[transition-state theory on HSE06-D3(BJ)//r2SCAN+rVV10] amorphous Al2O3 surface with an OH density of 7.2 nm⁻², reaction C5H10F3OSi* + H* → C5H11F3OSi at a full inhibitor layer of (dimethylamino)dimethyl(3,3,3-trifluoropropyl)silane (bound by SiMe2(C2H4CF3)(NMe2) + H* → SiC5H10F3* + C2H7N; 1.8 per nm²), supercell area of 1.11 nm² (remark: r2SCAN+rVV10 missed its lab check on layers' densities and losses; one patch of a glass that a learned potential made; the slab has a lower form): log10 of the site-normalised net rate (s⁻¹) at 150 °C, parallel reactions not considered = -9.2, log10 of the site-normalised net rate (s⁻¹) at 250 °C, parallel reactions not considered = -3.7, log10 of the site-normalised net rate (s⁻¹) at 350 °C, parallel reactions not considered = -0.1, log10 of the site-normalised net rate (s⁻¹) at 450 °C, parallel reactions not considered = 2.6
[r2SCAN with HSE06 band edges] WO3 in P21/c, nitrogen interstitial defect (remark: a lower state may be missing): zero-phonon line for hole capture in charge state +1 = 1.67 eV, reorganization energy for hole capture by the q = +1 defect = 1.21 eV
[rev-vdW-DF2] atomic O adsorbed on Mo(110) precovered with 8.0 O per nm², 1.12 nm² cell: q_ads (Bader) = -1.03 e, change in work function due to adsorption = 0.15 eV, top harmonic vibrational frequency of the adsorbed species = 509 cm^-1
[ωB97M-V/SMD//B3LYP-D4 with no outer waters] the aqueous half-reaction [Sn(OH)3(H2O)3]⁺ + 2 H⁺ + 2 e⁻ ⇌ [Sn(OH)(H2O)3]⁺ + 2 H2O (remark: this method missed its lab check; the method's mean absolute error on like measurements is 0.49 V): E° vs SHE = 0.38 V
[DFT-HSE06] InGaZnO4 in P2/m, migration of the platinum interstitial, with its cations ordered, path: the lowest for long-range travel along one line, charge +2 (remark: a rival form or path lies close; not checked against measurements): lowest principal value of the elastic dipole difference, saddle point minus orientation-averaged ground state (positive = expansive) = -4.9 eV, intermediate principal value of the saddle-point elastic dipole tensor relative to the orientation-averaged ground state (positive = expansive) = 3.2 eV, highest principal value of the activation elastic dipole tensor (saddle point minus orientation-averaged ground state, positive for expansion) = 6.8 eV
[a collision-limit estimate on PBE0-D3(BJ)] gas-phase reaction Si(NMe2)3(OSiH3) → Si(NMe2)2(OSiH3) + NMe2 (remark: not checked against measurements): log10 of an upper bound on the high-pressure rate constant in s⁻¹ at 200 °C = -23.5, log10 of an upper bound on the high-pressure rate constant in s⁻¹ at 300 °C = -15.9, log10 of an upper bound on the high-pressure rate constant in s⁻¹ at 400 °C = -10.6
[PBE0-D3(BJ)] the gas-phase reaction Si(CH3)3(N(C(CH3)(NCH(CH3)2))(CH(CH3)2)) → Si(CH3)3(N(C(CH3)(NH))(CH(CH3)2)) + CH3CHCH2 (remark: not checked against measurements; a species has a lower, rearranged form): ΔH_298K of reaction = 84.5 kJ/mol, reaction entropy at 298 K and 1 bar = 186 J/(mol K)
[transition-state theory with Eckart tunneling on r2SCAN-D4//ωB97X-D3(BJ)] the gas-phase oxidative addition Ir(Me-amd)(CO) + NH3 → IrH(Me-amd)(NH2)(CO), Me-amd: N,N'-dimethylacetamidinate (remark: the same calculation in ωB97M-V missed its lab check on rates; overstated, as the saddle lies below the reactants; may be far slower at low pressure): log10 rate constant (cm3 molecule-1 s-1, 100 °C, high-P limit) = -9.3, log10 rate constant (cm3 molecule-1 s-1, 200 °C, high-P limit) = -9.2, log10 rate constant (cm3 molecule-1 s-1, 300 °C, high-P limit) = -9.2, log10 rate constant (cm3 molecule-1 s-1, 400 °C, high-P limit) = -9.3
[DFT-r2SCAN] amorphous InGaZnO_x (In/Ga/Zn molar ratio 2/1/1), O atom (bonded to 3 In and 1 Zn; 3.80 Å from the defect) at interstitial H (charge -1; as a hydroxyl; nearest metals Ga at 2.4 Å, In at 2.5 Å, In at 2.6 Å, Zn at 2.7 Å and In at 3.0 Å) (remark: such values missed their lab check; a learned potential made the glass; it may ionize in a larger cell; metals trap two of the electrons, and in HSE06 such forms are almost never as stable as charge +1): ¹⁷O C_Q = -2.85 MHz, quadrupolar asymmetry parameter ηQ = 0.45
[LAK on r2SCAN geometries] amorphous InGaZnO_x (In/Ga/Zn molar ratio 3/1/2), In atom (bonded to 6 O at 2.10 to 2.34 Å), melt-quench model no. 3, without defects (remark: such values missed their lab check, which had only other elements; a learned potential made the glass; the sign means little, as η is near 1): indium-115 quadrupolar coupling C_Q = -239 MHz
[r2SCAN+rVV10] unsupported 8-cation-layer (011) slab cleaved from ferroelectric o-Hf0.5Zr0.5O2 (Pca21), polar axis c, Hf and Zr in alternate planes, with 1 × (3 O replaced by 2 N) on each face per 37 Å² cell (remark: not checked against measurements): bulk energy difference ΔE, parent phase minus monoclinic (P21/c) phase = 38.7 meV per cation, vacuum level of the positively polarized surface relative to the negatively polarized surface = -0.58 eV
[r2SCAN-D4//ωB97X-D3(BJ)] the gas-phase dissociative electron attachment e⁻ + OsH2 → OsH⁻ + H (remark: not checked against measurements; a ground state's spin is unsure): thermochemical threshold at 0 K = 2.01 eV
[r2SCAN + transition-state theory with a kT/h prefactor] a Si dangling bond (backed by two Si and one Ge) near the interface of nitrided SiO2 on Si0.75Ge0.25(110) strained to Si, 0.9 Å into the Si0.75Ge0.25 from interface 2, total charge 0, reaction: Si• + H2 → Si-H + H (remark: one path at one site in one model; the released atom ends up bonded, not free; the same calculation in HSE06 missed its lab check): log10 of the zero-point-energy-corrected forward reaction frequency in Hz (s⁻¹) at 125 °C = 2.0, log10 of the zero-point-energy-corrected forward reaction frequency in Hz (s⁻¹) at 400 °C = 6.7, log10 of the ZPE-corrected reverse rate constant in s⁻¹ at 125 °C = 7.5, log10 of the ZPE-corrected reverse rate constant in s⁻¹ at 400 °C = 9.9
[DFT-r2SCAN] P at the Σ9 (221)[1-10] symmetric tilt grain boundary in fcc Cu, substituting for Cu 0.5 Å from the boundary plane, one solute atom per 0.77 nm² (remark: this method missed its lab check): segregation energy ΔE_seg from a bulk Cu substitutional site (negative if bound) = -0.61 eV
[PBE0-D3(BJ)/SMD//B3LYP-D4] the aqueous cleavage of the Si-O bond of Si(OSiH3)F2-OSiH3 (a cluster model of SiO2) by water (helped by F⁻), 3 further explicit waters, etchant at 1 mol/L, associative path (remark: this method missed its lab check): Gibbs energy of activation at 25 °C taken as the largest increase from the reactants or any preceding minimum = 48.2 kJ/mol, lg(k/s⁻¹) per bond from Eyring theory at 25 °C and c(etchant) = 1 mol/L = 4.4
[r2SCAN+rVV10] wurtzite AlN with Mg on 25% of the cation sites and V on 12.5% of the cation sites, stress-free, one quasi-random Al30Mg12V6N48 cell (remark: this method missed its lab check; the gap is narrow, which makes responses unsure): square of the thickness-mode electromechanical coupling factor kt = 9.5 %
[a mean-field microkinetic model on optB88-vdW//rev-vdW-DF2 (worse than guessing on published processes)] thermal ALD of CoAl on Al/Co-terminated CoAl(110) from CoCp(CO)2, then AlH3(N(CH3)3), doses: 10 Pa for 2 s then 100 Pa for 10 s, with 5 s purges (remark: this model missed its lab check; the model has no sink for the precursor's carbon, so any that stays limits growth; the cycles deposit an excess of the co-reactant's metal, with solid Al4C3 favoured; the co-reactant alone keeps depositing its own metal): net Al atom uptake per ALD cycle at 300 °C = 5.8e+06 atoms/nm², net Co atom uptake per ALD cycle at 300 °C = 0.00 atoms/nm²
[harmonic transition-state theory on optB88-vdW//rev-vdW-DF2] dissociation step *SiH2CH3 → *CH3 + *SiH2 on the (110) facet of CoSi2 terminated by both Co and Si (remark: the same calculation in rev-vdW-DF2 missed its lab check on barriers): log10 kf(200 °C) in s⁻¹ = 0.2, log10 kf(300 °C) in s⁻¹ = 2.4, log10 kf(400 °C) in s⁻¹ = 3.9, log10 of the reverse reaction rate per site in s⁻¹ at unit coverages and 300 °C = 5.7
[DFT-HSE06] missing In atom with 3 H atoms added, near the boundary of amorphous HfO2 on amorphous In3GaZn2O8, 3.2 Å from interface 1 on the amorphous In3GaZn2O8 side (remark: one site in one model; shallow levels aren't counted): preferred charge state for a Fermi level at the valence band top of amorphous In3GaZn2O8 = 2 e, thermodynamically stable charge state for EF at the a-In3GaZn2O8 CBM = 0.00 e
[r2SCAN on r2SCAN+rVV10 geometries] Ru(0001) (clean surface), C atom (in C6H18HfN3; bonded to 3 H and N; C-N 1.44 Å) of the adsorbed product of the step Hf(NMe2)4 → Hf(NMe2)3* + NMe2*, surface coverage 0.99 nm⁻² (remark: the product may have lower forms): Bader atomic charge q(C) in the electronic ground state = 0.38 e
[DFT-HSE06] monoclinic HfO2 in P21/c, Li on Hf's site, in its lowest form at each charge (remark: not checked against measurements): relaxation volume for q = -1, EF at the VBM = 1.1 Å3, charge-state -1 relaxation volume, Fermi level pinned to the conduction band edge = 1.0 Å3, change in formation energy per unit tensile biaxial strain in the (001) plane for charge state -1 with the Fermi level at the valence band maximum = -30 meV/%, formation energy change per unit tensile strain under [100] uniaxial stress, q = -1, EF at the valence band maximum = -83 meV/%
[LAK on r2SCAN geometries] amorphous InGaZnO_x (In/Ga/Zn molar ratio 1/1/2), Ga atom (bonded to 4 O; 3.76 Å from the defect) at an O vacancy (charge 0; the missing O was bonded to 1 In, 1 Ga and 2 Zn; nearest metals In at 1.5 Å, Zn at 2.2 Å, Zn at 2.3 Å, Ga at 2.7 Å and Zn at 3.5 Å) (remark: such values missed their lab check; a learned potential made the glass): gallium-71 quadrupolar coupling C_Q = -7.5 MHz
[RPBE//r2SCAN+rVV10] H-terminated Si(111) (one H per surface Si atom), etch step (*Si)3SiCl + H2O(g) → (*Si)2SiCl(OH) + *SiH (H2O breaking the Si-Si back bond), in-plane cell area of 1.15 nm² (remark: not checked against measurements): adsorption energy E_ads before reaction (negative = exothermic) = 0.02 eV, product energy relative to the separated reactants = 0.68 eV
[r2SCAN ΔSCF] cassiterite (SnO2), complex of a vacant oxygen site and a substitutional zinc impurity at the tin site, charge 0, atom: O with 2 Sn at 2.00 to 2.02 Å and 1 Zn at 2.10 Å, 2.1 Å from the defect (remark: such values missed their lab check): O 1s core-level shift relative to the perfect crystal = -0.89 eV, initial-state term of ΔEB(O 1s) (defective minus perfect crystal) = -0.85 eV, final-state term of the O 1s CLS (referenced to the defect-free bulk) = -0.04 eV